DFT-HSE06 predicts that the (101) surface of La2Y4Sn3O2 [I4/mmm] (9.1 Å film) (remark: doubtful: the gap is so narrow that the bands may be crossed or inverted) has a computed bandgap energy of 0.03 eV.
HSEsol predicts that a (001)-oriented film of europium orthovanadate (about 11 Å thick) has a computed bandgap energy of 2.69 eV.